DFT results

Crystal, Space group, Case, Method, Remark, Average high-frequency dielectric constant, Directionally averaged long-wavelength refractive index
SnCs₂BrCl₃I₂, "Fmm2, orthorhombic", "(100) biaxial strain, ε = +2%", DFT (PBEsol), doubtful, 3.811, 1.952
Ag₆SrF₈, "R3̄, rhombohedral", -, r2SCAN+D3(BJ), doubtful, 3.393, 1.842